Calculated properties

| crystal | space group | system | functional | remark | magnetization M [Bohr magnetons per atom] | measured |
|---|---|---|---|---|---|---|
| ErOF | Cmme, #67 | - | PBEsol | - | 0.00 | - |
| TiMnFePt | Pmmm, #47 | -1.2% [001] uniaxial strain | PBEsol | - | 1.07 | - |
| TaMn2Ga | P4/mmm, #123 | ε_biax = +1.2% in the (001) plane | vdW-DF-cx | - | 0.49 | - |
| FePt3Zn2 | P4/mmm | - | HSE12s | - | 0.71 | - |
| Co2Pt3Pd2 | C2/m, #12 | FM ordering | optB88-vdW | - | 0.77 | - |
| B19 TiAu | Pmma | -0.75% uniaxial strain along [010] | r2SCAN | - | 0.57 | - |
| UPdIn | P-62m, #189 | - | r2SCAN | - | 0.87 | saturation moment per atom = 0.05 μB (Fe2P type, polycrystal, 4.2 K, spontaneous moment) |
| Co7Ni3 | C2/m, #12 | - | HSE06 | - | 1.56 | - |
| CsUAuTe3 | Cmcm, #63 | - | r2SCAN | - | 0.33 | - |
| CoPtPd2 | I-4m2 | - | PBEsol | - | 0.72 | - |
| FeCoNi2 | I4/mmm, #139 | ε_biax = -2.4% in the (001) plane | r2SCAN | - | 1.46 | - |
| FePd7 | Fm-3m, #225 | - | r2SCAN | - | 0.75 | - |
| cubic SrRuO3 | Pm-3m | - | WC | - | 0.33 | SrRuO3 (orthorhombic): saturation moment per atom = 0.28 μB (low temperature) |
| PbFe4As10O22 | P-1, #2 | ε_biax = +1% in the (001) plane | LDA | not the ground state | 0.45 | - |
| HfCoPdIn | P4/nmm, #129 | - | LDA | doubtful | 0.16 | - |
| AgCu4CoSn2 | Pmm2 | -2% biaxial strain in the (010) plane | optPBE-vdW | doubtful | 0.10 | - |
| NiAg3 | P4/nmm, #129 | - | PBEsol | - | 0.10 | - |
| BaRuPtO6 | P-31c | - | r2SCAN | - | 0.22 | - |
| CsVCl3 | P63/mmc | +1.5% biaxial strain in the (0001) plane, other dimensions held | vdW-DF2 | doubtful: the run may have ended in a false, metastable or unconverged electronic or spin state | 0.45 | - |
| Mn2Co3NiAu2N | Fmm2, #42 | -2.25% biaxial (001) strain at constant perpendicular cell length | PBEsol | - | 1.06 | - |
| Hf4VSSe9 | P3m1 | - | rVV10 | - | 0.07 | - |
| KUCuS3 | Cmcm, #63 | +1.5% [001] uniaxial strain | PBEsol | - | 0.33 | - |
| RhMnNi2Se8 | C2/m, #12 | - | vdW-DF2 | not the ground state | 0.21 | - |
| B2 NpAs | - | - | PBEsol | - | 1.94 | - |